DFT results

Formula & System & Functional & Remark & E_ads (negative for stable adsorption) [eV] \\
\hline
SiH2(NEt2)2 adsorbed on bare InP(110) & coverage 0.51 per nm², intact & ωB97M-V//r2SCAN+rVV10 & the same calculation in r2SCAN+rVV10 missed its lab check & -1.42 \\